{"formula": "surface step SiH₄* + F* → SiH₃* + HF* on an Mo(110) slab carrying 10.7 preadsorbed F atoms per nm²", "case": "lateral cell area: 1.12 nm²", "xc": "optB88-vdW//rev-vdW-DF2", "remark": "not checked against measurements; the layer rearranges into a higher form than its reference, and a lower one may exist; an adsorbed state may be short-lived; it may split as it lands; the layer has a lower arrangement that the search missed", "reaction energy (each species adsorbed separately) [eV]": 0.23}
{"formula": "amorphous SiO2 with 4.1 OH per nm²", "case": "reaction OH* + iPrOH → OiPr* + H2O (iPrOH = isopropanol), 1.45 nm² cell", "xc": "HSE06-D3(BJ)//r2SCAN+rVV10", "remark": "not checked against measurements; one patch of a glass that a learned potential made; the slab has a lower form", "reaction energy (from the separated reactants to the separated products) [eV]": -0.16}
{"formula": "the reaction CHCHCCH* + O* → CHCHCC* + OH* on Ru(10-15)", "xc": "r2SCAN+rVV10//rev-vdW-DF2", "remark": "not checked against measurements", "reaction energy (each species adsorbed separately) [eV]": 0.12}
{"formula": "Ir(111) clean surface", "case": "reaction WF5* → WF4* + F* (further dissociation; following WF6 → WF5* + F*; the grafted W is bonded to three Ir of the surface), lateral cell area of 1.02 nm²", "xc": "rev-vdW-DF2//r2SCAN+rVV10", "remark": "not checked against measurements", "reaction energy [eV]": 0.08}